Crystal & Symmetry & Functional & Result \\
\hline
Mg3N2 & R-3c & r2SCAN & N 2p orbital occupancy per atom 5.0; centre of gravity of the occupied N 2p states with respect to the top of the valence band -1.65 eV \\
tetragonal GaHfRu$_2$ & P4/mmm, no. 123 & r2SCAN & Ru 4d orbital occupancy per atom 7.4; mean energy of the filled ruthenium 4d states measured from the Fermi level -2.08 eV; Hf 5d orbital occupancy per atom 2.8; mean energy of the filled hafnium 5d states measured from the Fermi level -2.61 eV; Ga 4s orbital occupancy per atom 1.0; mean energy of the filled gallium 4s states measured from the Fermi level -7.17 eV \\
cubic Rh$_{12}$Zr$_4$P & Im$\bar{3}$m, no. 229 & r2SCAN & Zr 4d orbital occupancy per atom 2.8; mean energy of the filled zirconium 4d states measured from the Fermi level -2.86 eV; Rh 4d orbital occupancy per atom 8.2; mean energy of the filled rhodium 4d states measured from the Fermi level -2.79 eV; P 3p orbital occupancy per atom 3.2; mean energy of the filled phosphorus 3p states measured from the Fermi level -6.33 eV \\
monoclinic Ni$_2$UO$_{10}$P$_2$ & C2/m, no. 12 & r²SCAN+U & Ni 3d orbital occupancy per atom 8.2; centre of gravity of the occupied Ni 3d states with respect to the top of the valence band -2.60 eV; U 6d orbital occupancy per atom 1.7; centre of gravity of the occupied U 6d states with respect to the top of the valence band -4.17 eV; U 5f orbital occupancy per atom 2.4; centre of gravity of the occupied U 5f states with respect to the top of the valence band -2.46 eV \\
orthorhombic NiTe$_2$O$_5$ & Pnma, no. 62 & r²SCAN+U & O 2p orbital occupancy per atom 5.1; centre of gravity of the occupied O 2p states with respect to the top of the valence band -3.16 eV \\
type K Eu$_2$Si$_2$O$_7$ & - & r2SCAN & O 2p orbital occupancy per atom 5.0; centre of gravity of the occupied O 2p states with respect to the top of the valence band -2.65 eV \\
GdMgNi4 & F-43m & r2SCAN & Gd 5d orbital occupancy per atom 2.9; mean energy of the filled gadolinium 5d states measured from the Fermi level -2.63 eV; Gd 4f orbital occupancy per atom 7.1; mean energy of the filled gadolinium 4f states measured from the Fermi level -4.55 eV; Ni 3d orbital occupancy per atom 8.9; mean energy of the filled nickel 3d states measured from the Fermi level -1.80 eV \\
monoclinic SnBeF$_4$ & P2$_1$/m, no. 11 & r²SCAN+rVV10 & Sn 5s orbital occupancy per atom 1.7; centre of gravity of the occupied Sn 5s states with respect to the top of the valence band -2.73 eV; Sn 5p orbital occupancy per atom 0.8; centre of gravity of the occupied Sn 5p states with respect to the top of the valence band -3.72 eV; F 2p orbital occupancy per atom 5.6; centre of gravity of the occupied F 2p states with respect to the top of the valence band -4.10 eV \\
hexagonal SnY$_3$N$_2$ & P6$_3$/mmc, no. 194 & r2SCAN & N 2p orbital occupancy per atom 4.1; mean energy of the filled nitrogen 2p states measured from the Fermi level -3.68 eV \\
orthorhombic Zn$_3$Pt$_5$La$_2$ & Ibam, no. 72 & r2SCAN & La 5d orbital occupancy per atom 2.1; mean energy of the filled lanthanum 5d states measured from the Fermi level -3.16 eV; La 4f orbital occupancy per atom 0.2; mean energy of the filled lanthanum 4f states measured from the Fermi level -2.21 eV; Pt 5d orbital occupancy per atom 9.2; mean energy of the filled platinum 5d states measured from the Fermi level -3.21 eV \\
triclinic AlNi$_3$Ge & P$\bar{1}$, no. 2 & r2SCAN & Ni 3d orbital occupancy per atom 8.9; mean energy of the filled nickel 3d states measured from the Fermi level -2.11 eV; Al 3p orbital occupancy per atom 2.4; mean energy of the filled aluminum 3p states measured from the Fermi level -4.67 eV; Ge 4s orbital occupancy per atom 1.4; mean energy of the filled germanium 4s states measured from the Fermi level -9.83 eV \\
orthorhombic ZnAuIrMg & Pmmm, no. 47 & r2SCAN & Ir 5d orbital occupancy per atom 8.6; mean energy of the filled iridium 5d states measured from the Fermi level -2.29 eV; Au 5d orbital occupancy per atom 9.7; mean energy of the filled gold 5d states measured from the Fermi level -5.41 eV; Zn 3d orbital occupancy per atom 10; mean energy of the filled zinc 3d states measured from the Fermi level -7.46 eV \\
tetragonal LaLiCl$_4$ & I4$_1$/a, no. 88 & r²SCAN+rVV10 & La 5d orbital occupancy per atom 1.5; La 4f orbital occupancy per atom 0.2; centre of gravity of the occupied La 4f states with respect to the top of the valence band -1.10 eV; Cl 3p orbital occupancy per atom 5.5; centre of gravity of the occupied Cl 3p states with respect to the top of the valence band -1.31 eV \\
monoclinic C$_{12}$H$_{10}$N$_4$O$_6$ & C2/c, no. 15 & r²SCAN+rVV10 & C 2p orbital occupancy per atom 2.7; centre of gravity of the occupied C 2p states with respect to the top of the valence band -5.11 eV; H 1s orbital occupancy per atom 0.7; centre of gravity of the occupied H 1s states with respect to the top of the valence band -5.27 eV; O 2p orbital occupancy per atom 4.4; centre of gravity of the occupied O 2p states with respect to the top of the valence band -3.48 eV \\
monoclinic SnLi$_2$Se$_3$ & Cc, no. 9 & r²SCAN+rVV10 & Sn 5s orbital occupancy per atom 1.2; centre of gravity of the occupied Sn 5s states with respect to the top of the valence band -7.61 eV; Sn 5p orbital occupancy per atom 2.0; Se 4p orbital occupancy per atom 4.8; centre of gravity of the occupied Se 4p states with respect to the top of the valence band -1.66 eV \\
tetragonal Ni$_2$ScGe$_2$ & P4/nmm, no. 129 & r2SCAN & Ge 4p orbital occupancy per atom 3.2; mean energy of the filled germanium 4p states measured from the Fermi level -3.87 eV \\
cubic ZrSrO$_3$ & Pm$\bar{3}$m, no. 221 & r2SCAN & Zr 4d orbital occupancy per atom 1.8; centre of gravity of the occupied Zr 4d states with respect to the top of the valence band -2.97 eV; O 2p orbital occupancy per atom 5.1; centre of gravity of the occupied O 2p states with respect to the top of the valence band -1.83 eV \\
CuPtTe4 & P2/m & r²SCAN+rVV10 & Te 5p orbital occupancy per atom 4.2; mean energy of the filled tellurium 5p states measured from the Fermi level -3.32 eV \\
paralaurionite (PbOHCl) & - & r²SCAN+rVV10 & H 1s orbital occupancy per atom 0.3; centre of gravity of the occupied H 1s states with respect to the top of the valence band -5.76 eV; Cl 3p orbital occupancy per atom 5.5; centre of gravity of the occupied Cl 3p states with respect to the top of the valence band -1.70 eV \\
SrAuZn2In & Imm2 & r2SCAN & In 5p orbital occupancy per atom 3.1; mean energy of the filled indium 5p states measured from the Fermi level -2.66 eV \\
monoclinic C$_8$H$_6$O$_5$Zn & C2/c, no. 15 & r²SCAN+rVV10 & O 2p orbital occupancy per atom 4.9; centre of gravity of the occupied O 2p states with respect to the top of the valence band -3.52 eV \\
tetragonal Sn$_3$InPd$_4$Y$_2$ & P$\bar{4}$m2, no. 115 & r2SCAN & Y 4d orbital occupancy per atom 1.9; mean energy of the filled yttrium 4d states measured from the Fermi level -2.05 eV; Pd 4d orbital occupancy per atom 9.3; mean energy of the filled palladium 4d states measured from the Fermi level -3.41 eV; In 5s orbital occupancy per atom 1.1; mean energy of the filled indium 5s states measured from the Fermi level -6.10 eV \\
tetragonal CuNi$_3$Y$_2$P$_4$ & P$\bar{4}$m2, no. 115 & r2SCAN & Y 4d orbital occupancy per atom 2.3; Ni 3d orbital occupancy per atom 8.8; mean energy of the filled nickel 3d states measured from the Fermi level -2.77 eV; Cu 3d orbital occupancy per atom 9.7; mean energy of the filled copper 3d states measured from the Fermi level -3.98 eV; P 3p orbital occupancy per atom 3.8 \\
AgAuSb & F-43m & r2SCAN & Ag 4d orbital occupancy per atom 9.9; mean energy of the filled silver 4d states measured from the Fermi level -4.39 eV; Au 5d orbital occupancy per atom 9.7; mean energy of the filled gold 5d states measured from the Fermi level -5.02 eV; Sb 5s orbital occupancy per atom 1.8; mean energy of the filled antimony 5s states measured from the Fermi level -9.41 eV \\